* B4 N3 P1 (space group Imm2): GFN1-xTB (tight binding) (remark: doubtful) m_h* (harmonic average over directions) 0.530 mₑ
* ordered MgGe0.5Si0.5N2 (space group P21): DFT (PBEsol) m_h* (harmonic average over directions) 1.592 mₑ
* In4BP5 (space group Cm): DFT (r2SCAN) m_h* (harmonic average over directions) 0.171 mₑ
* indium gallium aluminum phosphide (InGa2Al3P6) (space group P31m): DFT (PBE) m_h* (harmonic average over directions) 0.295 mₑ, arithmetic mean of the Voigt and Reuss shear moduli 45.16 GPa, isotropic Young's modulus in the Voigt–Reuss–Hill (VRH) scheme 113.2 GPa, second-order elastic constant C11 143.0 GPa, second-order elastic constant C12 50.99 GPa
* Lu1 O7 Si2 Y1 (space group C2/m): mBJ m_h* (harmonic average over directions) 4.059 mₑ
* ordered PbZr0.5Ti0.5O3 (space group P4mm): PBEsol+U m_h* (harmonic average over directions) 0.562 mₑ
* K2Se5 (space group P212121): PBEsol+D3(BJ) m_h* (harmonic average over directions) 1.451 mₑ
* Ge2 Hf1 O8 Sn1 (space group Cm), in the HfTiGe2O8 lattice: DFT (PBE) (remark: doubtful) m_h* (harmonic average over directions) 5.199 mₑ
* hafnium titanium oxide (Hf2TiO6) (space group Immm): mBJ (remark: doubtful) m_h* (harmonic average over directions) 0.750 mₑ
* ordered Sn0.25Si0.25Ge0.5O2 (space group P-1), +1% biaxial strain parallel to (001), zero out-of-plane strain: DFT (PBE) m_h* (harmonic average over directions) 1.441 mₑ, total energy per atom referenced to zero strain 2.657 meV/atom, mean in-plane stress σ_∥ (positive = tensile) 4.509 GPa
* cadmium platinum hydride (CdPtH6) (space group R-3), at 3 GPa: DFT (LDA) m_h* (harmonic average over directions) 0.461 mₑ
* copper aluminum chloride (CuAlCl4) (space group P2/m), uniaxial strain ε = -2.4% along [100]: DFT (r2SCAN) (remark: doubtful) m_h* (harmonic average over directions) 4.708 mₑ
* In6 S1 Se3 Te2 (space group Cm): PBE+D3 m_h* (harmonic average over directions) 0.181 mₑ
* Ge1 S1 Se1 (space group Pc): GLLB-SC m_h* (harmonic average over directions) 0.609 mₑ
* ordered Si0.5Ge2.5N4 (space group I-4), (001)-plane biaxial strain: +0.75%: DFT (PBEsol) (remark: doubtful) m_h* (harmonic average over directions) 1.423 mₑ
* Cs2NaInCl6 (space group Fm-3m), -1.6% biaxial strain in the (001) plane: DFT (PBE) (remark: doubtful) m_h* (harmonic average over directions) 1.544 mₑ
* Li2GaAlO4 (space group P2/m), at 7.5 GPa: DFT (PBE) (remark: doubtful) m_h* (harmonic average over directions) 1.721 mₑ
* half-Heusler TaFeSb, uniaxial strain ε = -1.5% along [110]: DFT (PBE) (remark: doubtful) m_h* (harmonic average over directions) 0.980 mₑ
* SnBiSbTe4, sheet, +2% uniaxial strain in its plane, at right angles to a shortest lattice vector: DFT (LDA) m_h* (harmonic average over directions) 0.383 mₑ
* ordered ZnS0.6Se0.2Te0.2 (space group Imm2), (001)-plane biaxial strain: -1.5%: DFT (PBEsol) (remark: doubtful) m_h* (harmonic average over directions) 0.443 mₑ
* BiAl3O6 (space group R3): DFT (PBEsol) m_h* (harmonic average over directions) 1.675 mₑ
* Li4SrSe2Cl2 (space group P4/mmm): DFT (PBEsol) m_h* (harmonic average over directions) 1.050 mₑ
* LaScSi2O7 (space group C2), +1.6% biaxial strain in the (010) plane: DFT (PBE) m_h* (harmonic average over directions) 2.546 mₑ, total energy per atom referenced to zero strain 4.509 meV/atom, mean in-plane stress σ_∥ (positive = tensile) 3.611 GPa
* paraelectric LiNbO3: DFT (LDA) m_h* (harmonic average over directions) 1.769 mₑ